First-principles data

Crystal & Symmetry & Case & Functional & Remark & Result \\
\hline
cubic platinum dialuminide (PtAl$_{2}$) & Fm$\bar{3}$m & Mg impurity, rich limits from the elemental reference phases or the onset of spontaneous vacancy formation, neglecting secondary compound phases & r²SCAN & this method missed its lab check & equilibrium activation energy of diffusion by Al vacancies, from its most stable site (Pt-rich) 1.94 eV; equilibrium activation energy of diffusion by Al vacancies, from its most stable site (Al-rich) 3.39 eV \\
cubic rhodium aluminide (RhAl) & Pm$\bar{3}$m & Cu impurity, rich limits from the elemental reference phases or the onset of spontaneous vacancy formation, neglecting secondary compound phases & r²SCAN & this method missed its lab check & equilibrium activation energy of diffusion by Al vacancies, from its most stable site (Rh-rich) 2.52 eV; equilibrium activation energy of diffusion by Al vacancies, from its most stable site (Al-rich) 5.23 eV \\
cubic nickel monoaluminide (NiAl) & Pm$\bar{3}$m & Cr impurity, rich limits from the elemental reference phases or the onset of spontaneous vacancy formation, neglecting secondary compound phases & optB86b-vdW on r2SCAN geometries & the same calculation in r2SCAN missed its lab check & equilibrium activation energy of diffusion by Al vacancies, from its most stable site (Ni-rich) 2.96 eV; equilibrium activation energy of diffusion by Al vacancies, from its most stable site (Al-rich) 4.84 eV \\
trigonal Al$_{3}$Ni$_{2}$ & P$\bar{3}$m1 & Pt impurity, rich limits from the elemental reference phases or the onset of spontaneous vacancy formation, neglecting secondary compound phases & RPBE on r2SCAN geometries & the same calculation in r2SCAN missed its lab check; this route is in doubt & equilibrium activation energy of diffusion by Al vacancies, from its most stable site (Ni-rich) 2.88 eV; equilibrium activation energy of diffusion by Al vacancies, from its most stable site (Al-rich) 6.35 eV \\
CuAl2 & I4/mcm & dissolved Sc, rich limits set by the pure elements or spontaneous vacancies, ignoring other compounds & PBEsol on r2SCAN geometries & the same calculation in r2SCAN missed its lab check; this route is in doubt & equilibrium activation energy of diffusion by Al vacancies, from its most stable site (Cu-rich) 1.75 eV; equilibrium activation energy of diffusion by Al vacancies, from its most stable site (Al-rich) 2.01 eV \\